Zn<sub>3</sub>Y<sub>2</sub>Ge<sub>4</sub> (#64) by DFT-r2SCAN => color coordinate L* 81, a* coordinate in CIELAB color space 1, CIELAB b* 1, chroma in the CIE L*a*b* colour space 2
copper germanium sulfide (Cu<sub>2</sub>GeS<sub>3</sub>) (#44) by DFT-r2SCAN => color coordinate L* 59, a* coordinate in CIELAB color space 3, CIELAB b* -1, chroma in the CIE L*a*b* colour space 3
Ru<sub>4</sub>Ta<sub>3</sub>Ti (#47) by DFT-r2SCAN => color coordinate L* 77, a* coordinate in CIELAB color space -2, CIELAB b* -5, chroma in the CIE L*a*b* colour space 5
CaWB3 (P21/m) by DFT-r2SCAN => color coordinate L* 75, a* coordinate in CIELAB color space 1, CIELAB b* 1, chroma in the CIE L*a*b* colour space 1
Zn<sub>5</sub>MgSc<sub>2</sub> (#38) by DFT-r2SCAN => color coordinate L* 79, a* coordinate in CIELAB color space 3, CIELAB b* 3, chroma in the CIE L*a*b* colour space 4
IrYLa<sub>2</sub>Ca (#123) by DFT-r2SCAN => color coordinate L* 78, a* coordinate in CIELAB color space -1, CIELAB b* 6, chroma in the CIE L*a*b* colour space 6
Sr2MgZn3Si4 (P-4m2) by DFT-r2SCAN => color coordinate L* 73, a* coordinate in CIELAB color space 1, CIELAB b* -8, chroma in the CIE L*a*b* colour space 8
Hg<sub>3</sub>Fr<sub>2</sub>Po<sub>2</sub> (#12) by r2SCAN+rVV10 => color coordinate L* 63, a* coordinate in CIELAB color space 2, CIELAB b* 1, chroma in the CIE L*a*b* colour space 2